{"formula": "atomic Cl adsorbed on bare tetragonal W2N(001), of the β-Mo2N type", "case": "θ = 0.68 nm⁻²", "xc": "r2SCAN+rVV10", "remark": "the surface is metastable, as it has a lower form", "length of the shortest adsorbate-to-surface Cl-W bond [Å]": 2.54}
{"formula": "atomic Cl on W(110)", "xc": "rev-vdW-DF2", "d(Cl_ads–W_surf), shortest [Å]": 2.49}